DFT results

We ran DFT (r2SCAN) on Cr1 Ge1 O6 Sr2 (Fm-3m) (on the lattice of Sr2CrSnO6) and found that its density of states within about 0.2 eV of the Fermi energy is 0.413 states/eV per atom, its electron spin polarization in an energy window around E_F is 98.32 % and its largest atomic spin magnetic moment is 2.260 Bohr magnetons.